DFT results

r2SCAN with HSE06 band edges predicts that a Tiᵢ center in monoclinic B₄C in Cm (remark: a lower state may be missing) has a crossing-point barrier for nonradiative multiphonon hole capture by the center in charge state 0 of 0.61 eV. optB88-vdW//rev-vdW-DF2 gives Si₂Cl₆* on CoSi₂(111) (Si-terminated) with 5.4 Co per nm² pre-adsorbed (periodic surface cell of 1.12 square nanometres) (remark: the same calculation in rev-vdW-DF2 missed its lab check on clean surfaces; it binds differently on the clean surface) a change in adsorption energy relative to the clean surface (positive = weaker binding) of -0.58 eV. DD-PBE0 on HSE06 geometries gives Mg_Ga-Mg_Ga in GaN (charge -1, spin 1/2, about Cs symmetry, nucleus: Ga with 4 N at 1.91 to 1.96 Å, 3.7 Å from the atom with the most spin, mean of 2 alike) (remark: the isotropic part lacks core polarization) a ⁶⁹Ga isotropic hyperfine coupling of -8.56 MHz and a dipolar hyperfine coupling T(⁶⁹Ga) (A∥ = A_iso + 2T) of 0.28 MHz. r²SCAN gives β-phase Ga₂O₃ (C2/m) at a doping level of 3.2×10²¹ cm⁻³ (I substituting for 5.56% of the O atoms) (neutral dopant array, 3 Ga nearest neighbours (1 tetrahedral), unrelaxed cell (undoped r2SCAN lattice), SOC off) (remark: not checked against measurements) a penetration of the Fermi level into the conduction band of 1.702 eV. PBEsol gives Mo randomly substituted for Cu in cubic Cu in Fm3̄m (12.0 per 100 host sites, ferromagnetic initial configuration) (remark: relaxed without spin) a d_min(Mo–Mo) of 2.25 Å, a minimum Mo–Cu nearest-neighbor distance of 2.51 Å and a d_min(Cu–Cu) of 2.40 Å. r²SCAN gives an O atom (neighbours Ga at 1.82 Å (which has 4 O), Zn at 1.94 Å (4 O), In at 2.16 Å (3 O); 3.03 Å from the defect) at an O vacancy (charge +1; the missing O was bonded to 2 In and 1 Zn; nearest metals In at 2.1 Å, Zn at 2.4 Å, Zn at 2.8 Å, Zn at 3.7 Å and Ga at 4.0 Å) in InGaZnO₄ in a low-density amorphous state at 4.75 g/cm³ (remark: a learned potential made the glass; this form is never the stable one in HSE06) a s-channel spin population in the atom's projector augmented-wave sphere of 0.010 electrons and a p contribution to the atom's net spin in its projector augmented-wave (PAW) sphere of 0.065 electrons. DD-PBE0 on HSE06 geometries gives Zn_Al-Cl_O in corundum (Al₂O₃) (charge +1, spin 1/2, about C1 symmetry, nucleus: Al with 6 O at 1.85 to 1.96 Å, 1.96 Å from the atom with the most spin) (remark: the isotropic part lacks core polarization) a ²⁷Al isotropic hyperfine coupling constant of -15.4 MHz and an axial part b of the aluminum-27 hyperfine interaction (A∥ = A_iso + 2b) of 0.96 MHz. harmonic transition-state theory on rev-vdW-DF2 predicts that the reaction Ti(N(CH3)2)3(Cp)* → Ti(cyclo[CCHCHCHCH])(N(CH3)2)3* + H* on Si-terminated C54-TiSi2(111) precovered with 13.2 H per nm² (1.82 nm² cell) (remark: this method missed its lab check on clean surfaces' barriers; the layer has a lower arrangement that the search missed; the surface itself rearranges; counts from the reactant's rearranged layer; the top may be too high, as its layer is in a higher form than the reactant's; the search may have missed a lower arrangement of the layer; may include a further rebuilding of the surface; may be too fast, as any rise to the separated fragments isn't counted) has a log₁₀ of the reaction probability per gas-surface collision at 300 °C, without blocking by the layer of -11.0. ωB97M-V//ωB97X-D3(BJ) gives gaseous Cr(CO)5(SMe2) (name: pentacarbonyl(dimethyl sulfide)chromium) (remark: not checked against measurements) an adiabatic electron affinity for forming the anion as weakly bound fragments of 0.80 eV and a vertical detachment energy of the anion (weakly bound fragments) of 2.40 eV. r2SCAN+rVV10 on rev-vdW-DF2 geometries gives an ordered monolayer of the phosphonic acid C12H24F3O3P (R-PO(OH)2 → RPO3H* + H*, R = 12,12,12-trifluorododecyl, H* on a surface anion) on bare (1̄11) surface of the monoclinic polymorph of ZrO₂ (packing density 2.25 molecules/nm², 1 per supercell) (remark: this kind of calculation missed its lab check; such changes were mostly too negative; protons moved, so the layer isn't quite the equation's product) a coating-induced vacuum level shift without band bending of 0.05 eV. r²SCAN predicts that Rh_i in amorphous TeO₂ (lowest-energy site per supercell, averaged over supercells) (remark: not checked against measurements; a learned potential made the glass) has a (1+/3+) defect level above the top of the valence band of 1.18 eV and a (1-/1+) defect level above the top of the valence band of 1.59 eV. TASK predicts that O vacancy with 2 added H atoms near the amorphous La₂O₃/amorphous SiO₂ interface (0.5 Å into the a-La₂O₃ from interface 1) (remark: one site in one model; includes a wider rearrangement of the stack; its depth differs with its charge; the same calculation in HSE06 missed its lab check) has a (+2/0) charge transition level above the a-La₂O₃ VBM of 2.86 eV. HSE06 (partly with r2SCAN force constants) + T-matrix and Boltzmann transport gives an Ir_Al center in AlN (defect charge -1, spin moment 3 μB, concentration 1·10²⁰ cm⁻³, RTA solution at T = 300 K, neglecting scattering by free electrons and holes) (remark: the same calculation in r2SCAN missed its lab check on dopants that give free carriers; the defect's scattering is probably a little low; leaves out scattering by the defect's spin or reorientation) a phonon frequency at 50% cumulative lattice thermal conductivity of 6.4 THz and a phonon MFP at 50% thermal conductivity accumulation of 68 nm. HSE06 ΔSCF on r2SCAN+rVV10 geometries predicts that a C atom (in C16H40N4Ta; bonded to N and 3 C) of reacted Ta(NtBu)(NEt2)3 (turned into C16H40N4Ta (with H from the slab, on O)) on hydroxyl-covered monoclinic HfO₂(1̄11) with OH densities of 2.3 nm⁻² (terminal) and 2.3 nm⁻² (bridging) (0.57 nm⁻² coverage) (remark: not checked against measurements; other products may be lower) has a core-level C 1s binding-energy shift (relative to C bonded to N and 3 C in gaseous Ta(NtBu)(NEt2)3) of -0.06 eV. r²SCAN gives Na_Cd at the Te core of the 30° Shockley partial dislocation in cubic CdTe in F4̄3m (Burgers vector 1/6⟨112⟩ on the (111) glide plane, line ∥ ⟨110⟩, lowest core energy found, defect spacing 18.5 Å along the line) (remark: this method missed its lab check in Si; the core shifts or is rebuilt, so it depends on the defects' spacing; includes the potential of a charged line, which depends on the cell) an E_bind to the dislocation, positive when bound, EF at 57% of Eg from the valence band maximum, q_core = +1 and q_bulk = -1 of 0.35 eV and a defect–dislocation binding energy for q = -1, positive for attraction of 0.03 eV. ωB97X-D3(BJ) predicts that the gas-phase abstraction Co(tmeda)Cl₂ + OH → Co(CH₃N(CH₃)CH₂CHN(CH₃)CH₃)Cl₂ + H₂O (tmeda: tetramethylethylenediamine) (remark: spin-contaminated) has a Hirshfeld charge q(Co) in the first product of 0.24 e. rev-vdW-DF2//r2SCAN+rVV10 predicts that the reaction GeH4(g) + H* → GeH3* + H2(g) (exchange with a surface group; the molecule's H atom bonds to the surface group's H atom, and the rest of the molecule stays on the surface) at a surface N adatom on H-covered InN(0001) with a 2×2 N-adatom reconstruction (1.30 nm² simulation cell) (remark: not checked against measurements) has a binding energy before reaction (negative if bound) of -0.24 eV, an energy change on going from the separated reactants to the separated products of 0.00 eV, an energy change from separated reactants to products still adsorbed on the surface of -0.06 eV and an energy cost of desorbing the gaseous product from the surface of 0.07 eV. PBEsol on HSE06 geometries predicts that C on Si's site next to vanadium (V, which isn't a vacancy) on Si's site in 4H-SiC in P63mc (4H polytype, charge -1, spin 1, on the quasi-cubic site of Si and the quasi-cubic site of Si, about C1 symmetry, nucleus: Si with 4 C at 1.85 to 1.90 Å, 3.03 Å from the atom with the most spin) (remark: the isotropic part lacks core polarization) has a ²⁹Si Fermi contact term of -21.6 MHz and an A_dip(²⁹Si) (A∥ = A_iso + 2A_dip) of -0.61 MHz. rev-vdW-DF2//r2SCAN+rVV10 predicts that the reaction S(g) → S(surface) on bare Rh(111) following sulfur adsorption, 8.0 × 10¹⁴ cm⁻² S added (in-plane supercell area: 0.75 nm2) (remark: r2SCAN+rVV10 missed its lab check; r2SCAN+rVV10's magnetism here may be an artefact) has a ΔEr averaged over coverage from 0 to this value of -5.01 eV. r2SCAN with half a core hole predicts that an O atom (neighbours In at 2.08 Å (which has 5 O), In at 2.12 Å (6 O), In at 2.18 Å (6 O)) in indium zinc oxide (amorphous, 2 In per 1 Zn) (sample 8, generated by quenching, no defect introduced, smeared by 1 eV, energy axis anchored to the peak position measured for ZnO) (remark: not checked against measurements; a learned potential made the glass) has an O K-edge absorption cross section at the 1st of 3 peaks of 0.96 Mb, an absolute height of the 2nd of 3 peaks in the oxygen K-edge absorption spectrum of 0.82 Mb and an O K-edge absorption cross section at the 3rd of 3 peaks of 0.84 Mb. HSE06 on r2SCAN geometries gives an O atom (bonded to 3 Ga; 2.78 Å from the defect) at interstitial H (charge -1; as H on metal; nearest metals Ga at 1.7 Å, Zn at 1.9 Å, Ga at 2.5 Å, Ga at 2.6 Å and Ga at 3.2 Å) in a-InGaZnO (In:Ga:Zn = 1:4:1) (remark: such values missed their lab check; a learned potential made the glass; usually not the lowest form at this charge; the sign means little, as η is near 1) a nuclear quadrupole coupling constant C_Q of ¹⁷O of 4.67 MHz. r²SCAN gives interstitial W in Zn2SnO4 in P4122 (remark: the guest may have taken a host atom's site; this charge state isn't settled) a dNN(W–O) at q = +6 of 1.83 Å, a dNN(W–O) at q = +5 of 1.90 Å and a dNN(W–O) at q = +4 of 1.96 Å. HSE06 gives O vacancy with added S near the amorphous HfO₂/amorphous InGaZnO₄ interface (5.7 Å into the a-HfO₂ from interface 1) (remark: one site in one model; the passivant doesn't stay bonded at the defect; its depth differs with its charge; this method missed its lab check) a Fermi contact coupling of 33S at the atom carrying the most spin, charge state +5 of 38.3 MHz. BEEF-vdW + harmonic transition-state theory on rescaled rev-vdW-DF2 geometries and vibrations gives out-diffusion of F at the hexagonal MoSi₂(101̄1) surface terminated by Si (adsorbed fluorine at 9.8 atoms per nm² (7 per cell), only the most loosely bound atom below the surface, moving from its most favorable site between 2.15 and 4.3 Å deep to the most favorable one at most 2.15 Å deep) (remark: not checked against measurements; metastable, as a structure with a displaced host atom lies lower) a log₁₀(k/s⁻¹) at 200 °C of 6.7, a log₁₀(k/s⁻¹) at 300 °C of 7.8 and a log₁₀(k/s⁻¹) at 400 °C of 8.5.